PBE0-D3(BJ) on r2SCAN+rVV10 geometries gives the reaction Si-H + H2 → Si-H + H2 of one molecule with one Si-H bond in amorphous SiC:H dielectric whose H atomic fraction is 42% (represented by Si40C44H60) (one representative site, reacting bond 1.48 Å, attacked Si coordinated by H (1.48 Å) and 3 C (1.84, 1.88, 1.95 Å), leaving H by 1 Si) (remark: barely checked against measurements; the glass is a bond-switching model; other bonds change too; probably about 0.2 eV too low, to judge by coupled cluster on molecules) an energy of the activated complex relative to the free gas and the bare glass of 2.74 eV and an activation energy relative to the molecule's lowest-energy state next to the bond of 2.73 eV. harmonic transition-state theory on RPBE//rev-vdW-DF2 predicts that the TiSi2(131) surface step SiH2Br2(ad) → SiHBr2(ad) + H(ad) (Strukturbericht C54, Si/Ti-terminated, cell edges a < b < c) (remark: an adsorbate has partly split; the barrier may be too low, as DFT didn't follow the whole path; it probably has a faster way to split) has a lg(k_fwd/s⁻¹) at 200 °C of 9.8, a lg(k_fwd/s⁻¹) at 300 °C of 10.4 and a lg(k_fwd/s⁻¹) at 400 °C of 10.9. r2SCAN meta-GGA predicts that the complex formed by zinc at a substitutional site and hydrogen in an interstitial position (Zn(Si)–H(i)) in diamond cubic silicon (defect charge -1, Cs point symmetry) has a H–Si bond length at the defect (64-site supercell, single k-point) of 1.504 Å and a net μ_spin of 0 μ_B. r2SCAN meta-GGA predicts that the complex formed by arsenic on the silicon site and sulfur on the oxygen site (As(Si)–S(O)) in alpha-quartz silica (space group P3221) (in the q = -1 charge state) (remark: such values missed their lab check) has an initial-state chemical shift of the O 1s binding energy with respect to the defect-free host, averaged over 2 atoms located 3.9 Å from the center of the defect of -0.80 eV, an initial-state chemical shift of the O 1s binding energy with respect to the defect-free host, averaged over 2 atoms located 4.2 Å from the center of the defect of -0.67 eV and an O 1s XPS binding energy shift from the pristine host (initial-state approximation, one atom 4.5 Å away from the defect center) of -0.96 eV.